r2SCAN+rVV10+SOC run on PbS3SeSn2Zn [Cm, no. 8] finished: excess enthalpy over a mechanical mixture of Cm PbSn2ZnS4 and Cm PbSn2ZnSe4 = -0.290 meV/atom